| Formula | Symmetry | Theory | K0 [GPa] |
|---|---|---|---|
| LaAu4 | No. 139 | GGA-PBEsol | 115 |
| MnFe2CuN | No. 123 | MACE-MPA-0 (machine-learned potential) | 175 |
| Ir4Ga4AlB | No. 12 | PET-OMAD-S (machine-learned potential) | 177 |
| ditantalum silicide | No. 140 | r2SCAN meta-GGA | 229 |
| CdZnPbO4 | No. 74 | GGA-PBEsol | 130 |
| Ag2HfBr6 | P-31m | vdW-DF2 | 15 |
| lanthanum hafnate | No. 12 | MACE-MPA-0 (machine-learned potential) | 95 |
| SrMg3S4 | Cmmm | BEEF-vdW | 65 |
| Ge3TiO8 | No. 47 | GGA-PBEsol | 227 |
| gallium niobate | No. 216 | MACE-MPA-0 (machine-learned potential) | 78 |
| VW2C2 | No. 71 | GGA-PBEsol | 306 |
| HfNb4 | No. 166 | HSE12 | 159 |